Within DFT (LDA), S incorporated on the Cl sublattice (S_Cl) in Rb2AuCl (#166) (1 in 7) is found to have a substitutional energy of 3.53 eV. Within DFT-r2SCAN, Al substituting for Ge in CaYPd5Ge2 (P4/mmm) (1 in 8) is found to have a substitutional energy of -0.21 eV.